HfZrCSi in No. 123
functional: MS-B86bl
DOS within ~0.2 eV of E_F: 0.171 states/eV per atom
Fermi-surface average of v_F: 4.504 10⁵ m/s

ordered Ta0.5Nb0.5Mo in No. 35, (010) surface plane, 4.6 Å film
functional: rev-vdW-DF2
DOS within ~0.2 eV of E_F: 1.209 states/eV per atom

Pd2Sn in No. 189
functional: r2SCAN+SOC
remark: doubtful
DOS within ~0.2 eV of E_F: 0.278 states/eV per atom

VNiSi in Pnma, (100) surface, 11.8 Å film
functional: HSE
DOS within ~0.2 eV of E_F: 0.614 states/eV per atom